Compound & Symmetry & System & Functional & Remark & Result \\
\hline
wurtzite aluminum nitride & No. 186 & Sc substitutional on Al neighboring a Mg substitutional on Al & r2SCAN meta-GGA & - & pairing energy ((Mg(Al)-Sc(Al))× from Mg(Al)× + Sc(Al)×, energy released on pairing) 0.05 eV; pairing energy ((Mg(Al)-Sc(Al))′ from Mg(Al)′ + Sc(Al)×, energy released on pairing) 0.01 eV \\
wurtzite gallium nitride & No. 186 & Sc substitutional on Ga neighboring a P substitutional on N & HSE06 hybrid DFT & P_N–Sc_Ga(+6) can rearrange into a lower defect; P_N–Sc_Ga(+6) may not be converged & pairing energy (Fermi level at the valence band maximum, energy released on pairing) 0.23 eV \\